RuLu2LiO6 (P21/c), -2.4% uniaxial strain along [010] by HSE -> volume 10.9 A^3/atom
IrAsTe (Pmn21) by r²SCAN -> calculated direct gap Eg,dir 1.459 eV
WSiC2 (P63mc) by HSEsol+SOC -> density of states within about 0.2 eV of the Fermi energy 0.250 states/eV per atom
La3AlS (Pm-3m), on the lattice of La3ScS by WC -> calculated E_gap 0.00 eV
CuSb2 (Pnnm) by PET-OMAD-S (machine-learned potential) -> Hill-averaged shear modulus GH 20.82 GPa, Hill-averaged Young's modulus 57.36 GPa, Hill-averaged Poisson ratio 0.377, polycrystalline longitudinal elastic wave velocity vl 3.730 km s⁻¹, polycrystalline shear wave velocity 1.656 km s⁻¹, θD from elastic constants 197.4 K
Zr2Pt2GeSi (R3m) by r²SCAN -> calculated E_gap 1.42 eV
Ga2B4As3Sb3 (P3m1), +2% biaxial strain in the (0001) plane, other dimensions held by GGA-PBEsol (remark: doubtful: the gap is so narrow that the bands may be crossed or inverted) -> calculated direct gap Eg,dir 0.020 eV
BiLa3O6 (R-3) by SevenNet-l3i5 (machine-learned potential) -> volume 18.4 A^3/atom
CuAu-I-type MnIr, +0.75% uniaxial strain along [001] by PBEsol+SOC -> density of states within about 0.4 eV of the Fermi energy 1.092 states/eV per atom, largest local magnetic moment (spin contribution) 2.574 Bohr magnetons, maximum absolute local orbital moment 0.084 Bohr magnetons
Al5As2P3 (R3m), +1.5% biaxial strain in the (0001) plane, other dimensions held by HSE -> calculated E_gap 2.05 eV
NiSr2BaO4 (C2/c) by MACE-MPA-0+D3(BJ) (machine-learned potential) -> minimum optical phonon frequency ω_min at the Γ point (imaginary modes negative) 55.82 cm-1
SbInSe3 (P21/m) by r2SCAN-L -> formation energy per atom -0.45 eV/atom
Cu2AgSbSe4 (I-42m) by PET-MAD-S 1.6 (machine-learned potential) -> C44 20.66 GPa, Hill-averaged Poisson ratio 0.379, polycrystalline longitudinal elastic wave velocity vl 3.708 km s⁻¹, polycrystalline shear wave velocity 1.636 km s⁻¹, θD from elastic constants 190.1 K
Cd4ZnSeTe4 (Imm2) by GGA-PBEsol -> electron band mass 0.06 m_0
LaSeS (Cm) by PET-OMat-S (machine-learned potential) -> polycrystalline shear wave velocity 2.076 km s⁻¹, θD from elastic constants 226.3 K
BaRh3B2 (P6/mmm), -1% biaxial strain in the (0001) plane by SevenNet-0 (machine-learned potential) (remark: without LO-TO splitting) -> highest phonon wavenumber at q = 0 (without LO–TO splitting) 447 cm-1
RhV2Si2 (P4/mbm), on the lattice of Ti2RhSi2 by r²SCAN -> density of states within about 0.2 eV of the Fermi energy 0.598 states/eV per atom, spin polarisation near the Fermi level 31.23 %, largest local magnetic moment (spin contribution) 1.417 Bohr magnetons
SrAg2Se2 (P-3m1) by AFQMC -> atomization energy per atom 3.502 eV/atom
CdMg3STe3 (R3m) by GGA-PBEsol -> static k value 8.7
NaSbTe2 (R3m) by PBEsol on HSE06 bands + SOC -> one-third of the trace of the electron mobility tensor at 300 K 274.9 cm²/Vs, electron mobility in the ab plane at 300 K 371.1 cm²/Vs, c-axis component of the electron mobility tensor at 300 K 82.49 cm²/Vs, hole mobility at 300 K averaged over x, y and z 31.98 cm²/Vs, mobility of holes parallel to the basal plane at T = 300 K 35.45 cm²/Vs, hole mobility along the c axis at 300 K 25.05 cm²/Vs
Au4S4IBr3 (P1) by optB88-vdW -> formation energy per atom -0.26 eV/atom
MgCu2SiTe4 (I-4) by GGA-PBEsol -> minimum optical phonon frequency ω_min at the Γ point (imaginary modes negative) 49.45 cm-1
Pb2Sn3Si3 (Amm2), at 1 GPa by MACE-MPA-0 (machine-learned potential) -> minimum optical phonon frequency ω_min at the Γ point (imaginary modes negative) 22.41 cm-1
InBaGe (P3m1) by GGA-PBEsol -> formation energy per atom -0.52 eV/atom